Si2Cl6 adsorbed on Si-terminated PtSi(011) (axes b < a < c) precovered with 3.8 CH2CHCH2 per nm², in-plane cell area 1.58 nm² by rev-vdW-DF2 => r(Cl–Si) within the adsorbate 2.05 Å, d(Si–Si) in the adsorbate 2.35 Å